Crystal & System & Functional & Sn-centred 5p character of the orbital holding the additional electron in the structurally relaxed anion [%] & Sn-centred 5s character of the orbital holding the additional electron in the structurally relaxed anion [%] & C-centred 2p character of the orbital holding the additional electron in the structurally relaxed anion [%] & O-centred 2p character of the orbital holding the additional electron in the structurally relaxed anion [%] & H-centred 1s character of the orbital holding the additional electron in the structurally relaxed anion [%] & Residual weight of the relaxed anion's extra-electron orbital after projecting out the occupied free-atom shells [%] \\
\hline
gaseous Sn(O)Me2 & name: dimethyloxotin & ωB97M-V//ωB97X-D3(BJ) & 44 & 20 & 11 & 10 & 4 & 7 \\